{"formula": "YZn2Ga2", "sg": "I4/mmm, No. 139", "case": "(100) surface, 8.1 Å thick film", "xc": "vdW-DF3-opt2", "remark": "doubtful: it includes the strain energy of another functional's geometry", "specific surface energy [J m⁻²]": 1.1}